Simulation summary

According to HISS + transition-state theory with r2SCAN prefactors, an O vacancy in amorphous In-Ga-Zn oxide (In:Ga:Zn = 1:3:6) (154-atom sample no. 7) (remark: a learned potential made the glass; not checked against measurements; corrected for the glass's own relaxation) has a common logarithm of the defect's effective diffusion coefficient in cm² s⁻¹, 100 °C, EF = EC, trapping at charge 0 included of -43.4.